Compound	Case	Theory	Remark	Result
vacuum-separated ZrO2 (111) slab containing 8 cation layers and constructed from the monoclinic structure (space group P21/c)	pristine surface	one-shot HSE06 on r2SCAN+rVV10 orbitals and geometries	this method missed its lab check; the k-mesh can miss a band edge	ionisation energy (from the bulk band edge, mean of both faces) 7.96 eV
slab model of the antipolar orthorhombic Pbca HfO2 (011) surface (free-standing, 8 cation layers)	indexed with a = 10.0 Å, b = 5.2 Å, c = 5.0 Å, no adsorbates	one-shot HSE06 on r2SCAN+rVV10 orbitals and geometries	this method missed its lab check; the k-mesh can miss a band edge	ionisation energy (from the bulk band edge, mean of both faces) 7.76 eV
slab model of the antipolar orthorhombic Pbca Hf0.5Zr0.5O2 (100) surface (free-standing, 6 cation layers)	indexed with a = 10.0 Å, b = 5.2 Å, c = 5.1 Å, alternating Hf/Zr planes, (1×2) surface cell, unpassivated	r2SCAN+rVV10	not checked against measurements; the k-mesh can miss a band edge	ionisation energy (mean of both faces) 7.40 eV; electron affinity (mean of both faces) 3.26 eV; calculated band gap (counting any surface states) 4.15 eV
β-Ga2O3(001) slab in vacuum (3 cation layers, bulk space group C2/m)	indexed with a = 12.2 Å, b = 3.0 Å, c = 5.8 Å, no adsorbates	r2SCAN+rVV10	not checked against measurements; it may have no barrier to the lower form; only metastable; the k-mesh can miss a band edge	ionisation energy (face with the higher vacuum level) 7.10 eV; ionisation energy (face with the lower vacuum level) 7.00 eV; electron affinity (face with the higher vacuum level) 5.74 eV; electron affinity (face with the lower vacuum level) 5.64 eV; calculated band gap (counting any surface states) 1.36 eV
isolated slab of 4 cation layers cleaved from bulk rutile SnO2 (P42/mnm) along the (110) plane	2×1 cell, with 2 × (O replaced by 2 F) on each face per 43 Å² cell	r2SCAN+rVV10	not checked against measurements; the k-mesh can miss a band edge	ionisation energy (mean of both faces) 9.93 eV; electron affinity (mean of both faces) 7.80 eV; calculated band gap (counting any surface states) 2.12 eV
unsupported (0001) nanosheet of 7 cation layers taken from the wurtzite polymorph of AlN (P6_3mc)	OH⁻/H⁺ adsorbed on the positive/negative polar surface, 3 of each per 2×2 supercell of area 33 Å²	one-shot HSE06 on r2SCAN+rVV10 orbitals and geometries	not checked against measurements; sensitive to the arrangement of H; the k-mesh can miss a band edge	ionisation energy (polarization's positive face) 6.02 eV; ionisation energy (polarization's negative face) 4.14 eV; electron affinity (polarization's positive face) 2.70 eV; electron affinity (polarization's negative face) 0.82 eV; calculated band gap (counting any surface states) 3.32 eV
free-standing α-Al2O3(01-12) slab (corundum, R-3c) with 8 cation layers	indexed with a = 4.8 Å, b = 4.8 Å, c = 13.0 Å, slab cell relaxed in plane, per-area values normalized to the as-cut area, no adsorbates	one-shot HSE06 on r2SCAN+rVV10 orbitals and geometries	this method missed its lab check; the k-mesh can miss a band edge	ionisation energy (from the bulk band edge, mean of both faces) 8.09 eV
a free-standing (110) film of 16 cation layers cut from rock salt (Fm-3m) MgO	bare	r2SCAN+rVV10	the same calculation in HSE06 missed its lab check; the k-mesh can miss a band edge	ionisation energy (from the bulk band edge, mean of both faces) 5.83 eV
free-standing (10-11) film of 6 cation layers cut from hexagonal (P-3m1) La2O3	indexed with a = 3.9 Å, b = 3.9 Å, c = 6.1 Å, no adsorbates	HSE06 on r2SCAN+rVV10 geometries	this method missed its lab check; the k-mesh can miss a band edge	ionisation energy (from the bulk band edge, mean of both faces) 2.80 eV
brookite TiO2(100) (Pbca, free-standing slab, 6 cation layers)	1 adsorbed NH3 per face per 28 Å² surface unit cell, indices based on a 9.2 × 5.4 × 5.1 Å unit cell	HSE06 on r2SCAN+rVV10 geometries	this method missed its lab check; sensitive to the arrangement of H; the k-mesh can miss a band edge	ionisation energy (from the bulk band edge, mean of both faces) 6.86 eV
isolated slab of 10 cation layers cleaved from bulk rutile GeO2 (P42/mnm) along the (001) plane	pristine surface	one-shot HSE06 on r2SCAN+rVV10 orbitals and geometries	this method missed its lab check; the k-mesh can miss a band edge	ionisation energy (from the bulk band edge, mean of both faces) 8.02 eV